r²SCAN predicts that YZrCo6B4 (Pmmm) has a μ_Zr of 0.13 μ_B.

r2SCAN+rVV10 gives monoclinic AsOCl (No. 14) a cell volume per atom of 21.6 Å³/atom.

r2SCAN+rVV10 predicts that monoclinic potassium calcium plutonium bromide KCaPu$_{2}$Br$_{8}$ (No. 10) has a magnetic moment per atom of 0.92 μ_B/atom.

r²SCAN predicts that ScRuB4 (Pbam) has a resistivity–mean free path product along the worst axis of 30.1 ×10⁻¹⁶ Ω m².

r²SCAN predicts that monoclinic rubidium neptunium oxide Rb$_{5}$NpO$_{6}$ (No. 12) has a rubidium 4p occupation number per atom of 5.9, an occupied Rb 4p band centre relative to the VBM of -9.93 eV, a neptunium 6d occupation number per atom of 1.8, an occupied Np 6d band centre relative to the VBM of -2.52 eV, a neptunium 5f occupation number per atom of 3.5 and an occupied Np 5f band centre relative to the VBM of -1.59 eV.

r2SCAN shifted to the HSE06 gap gives tetragonal scandium indium fluoride ScIn$_{3}$F$_{6}$ (No. 87) a photon energy at which the direct absorption coefficient reaches 1 μm⁻¹ of 3.46 eV, a computed absorption threshold measured from the band-gap energy of 0.78 eV, a photon energy at which the direct absorption coefficient reaches 10 μm⁻¹ of 3.91 eV, a direct-transition absorption coefficient α(589 nm) of 0.00 per μm and a limiting efficiency of a 0.5-micrometre-thick solar cell based on the direct absorption spectrum of 1.0 %.

r²SCAN gives monoclinic thallium vanadium oxide TlV$_{3}$O$_{8}$ (No. 11) an electron effective mass along [010] of 1.8 m_e, an a-axis electron effective mass of 2.3 m_e and an electron effective mass perpendicular to the ab plane of 41 m_e.

r²SCAN gives tetragonal Y-Ru-Cu compound Y$_{3}$Ru$_{2}$Cu (No. 123) an elastic stiffness C11 of 182 GPa, an elastic stiffness C12 of 42.8 GPa, an elastic stiffness C13 of 70.7 GPa, an elastic stiffness C33 of 138 GPa, an elastic stiffness C44 of 38.4 GPa and an elastic stiffness C66 of 33.2 GPa.

r²SCAN predicts that Sn-119 Mossbauer data on tetragonal SnCuSbO$_{6}$ (No. 102) has a δ$_{IS}$ (Sn, rel. to CaSnO$_{3}$ or SnO$_{2}$) of 0.07 mm/s, a Sn quadrupole splitting of 0.51 mm/s, a main component V$_{zz}$ of the EFG tensor at Sn of 5.38 ×10²¹ V/m² and a Sn quadrupolar asymmetry parameter η$_{Q}$ of 0.98.

r2SCAN+rVV10 predicts that rhombohedral potassium sodium protactinium selenide K$_{4}$NaPa$_{3}$Se$_{8}$ (No. 166) has an average net Bader charge per K atom of 0.80 e, an average net Bader charge per Na atom of 0.85 e, an average net Bader charge per Pa atom of 2.04 e and an average net Bader charge per Se atom of -1.27 e.

r²SCAN gives tetragonal Mg-Pd-In compound MgPd$_{2}$In (No. 123) a computed energy band gap of 0.00 eV.

r²SCAN predicts that hexagonal calcium zinc germanide CaZnGe (No. 194) has a resistivity–mean free path product along the worst axis of 147 ×10⁻¹⁶ Ω m².

r²SCAN gives hexagonal magnesium nickel boride MgNi$_{3}$B$_{2}$ (No. 181) a bulk modulus B$_{0}$ of 208 GPa.

r2SCAN+rVV10 predicts that Cs3TlO2 (Pmmn) has an average QTAIM atomic volume of Cs of 37.0 Å3, an average QTAIM atomic volume of Tl of 39.9 Å3 and an average QTAIM atomic volume of O of 17.1 Å3.

r²SCAN predicts that monoclinic KSi$_{2}$P$_{3}$ (No. 15) has a hole mass along the a-axis of 1.4 m_e, a hole effective mass along the b axis of 1.4 m_e and an effective hole mass along the ab-plane normal of 5.2 m_e.

r²SCAN gives orthorhombic rhodium vanadium germanide Rh$_{2}$VGe (No. 59) an intraband plasma frequency of 2.86 eV, a root-mean-square Fermi velocity of 2.62 ×10⁵ m/s, a ρ$_{0λ}$ product of 17.2 ×10⁻¹⁶ Ω m², a lowest free-carrier plasma energy of 2.10 eV, a maximum plasma energy ħω_p of 3.51 eV and a product of resistivity and electron mean free path along the most favourable axis of 12.2 ×10⁻¹⁶ Ω m².